DFT results

According to MGGAC, CdPb₄Te₂Se₃ in Cm, monoclinic has a conduction-band effective mass of 0.26 m_e. According to GGA-PBEsol, Sr₂NaO₂I in R-3m, rhombohedral has an elastic stiffness coefficient c13 of 23.75 GPa, an elastic stiffness coefficient c33 of 88.56 GPa, an elastic stiffness coefficient c44 of 2.45 GPa and a Hill-averaged Poisson ratio of 0.392.